diamond-cubic Si, Zn_i diffusion, neutral charge state | CCSD(T) embedded in RPA+ (remark: HSE06's gap at that k-point is only 0.18 eV in one structure, and the RPA is unsure at small gaps; The program warned of excitonic_instability and gap_may_close; The program warned of embedding_orbital_count_uncertain, excitonic_instability and gap_may_close) | three-dimensional diffusion barrier: 0.96 eV
CuB0.357Al0.643Se2 [I-42d], random alloy | DFT-r2SCAN | mean atomic volume: 20 Å3/atom
dolomite (CaMg(CO3)2), (01-12) facet, top layer C, then O, from the bulk band edges | DFT-HSE06 | IP: 8.8 eV
LaTa3O9 [C2/m], (001) surface, ending in 6 O over 3 Ta, from the bulk band edges | DFT-HSE06 | electron affinity: 4.4 eV
cubic PtHg4 [Im-3m], (211) facet, top layer PtHg2, then 2 Hg | DFT-r2SCAN | electron work function: 4.5 eV
tetragonal Ag2BeSnSe4 [I-4], (103) facet, top layer Se, then Sn and, on the other side, top layer Ag, then Se and Ag | r2SCAN+rVV10 | surface energy averaged over both terminations: 0.59 J/m^2 | average isotropic surface stress (positive = tensile): 0.6 N/m
hexagonal LiMg4Os2H13 [P6_3/mmc], (10-11) facet, top layer MgH, then MgH3, from the bulk band edges | DFT-r2SCAN | electron affinity: 1.5 eV
monoclinic Ca5Si2N6 [C2/m], vacancy on the Si sublattice (VSi), site 4i at 0.33 0 0.43 | DFT-HSE06 | double donor level (+/2+) above E_v: 1.60 eV | double donor level (+/2+) below E_c: 2.12 eV
rhombohedral LiSbF6 [R-3], (10-14) facet, top layer F, then F | DFT-r2SCAN | energy of filled surface states above the top of the valence band: 0.78 eV | mean tensile surface stress (τ_11 + τ_22)/2: 0.2 N/m
Ca4Ir0.5Pt0.5O6 [R-3c], random alloy | DFT-r2SCAN | mean atomic volume: 13 Å3/atom
tetragonal Nb3Si [I-4], neutral vacancy on the Si sublattice (VSi), Si-rich | DFT-r2SCAN | defect formation enthalpy ΔH_f: 4.1 eV
hexagonal KZnSb [P6_3/mmc] | r2SCAN+rVV10 | calculated smallest direct gap: 1.08 eV | calculated fundamental gap including spin–orbit effects: 0.89 eV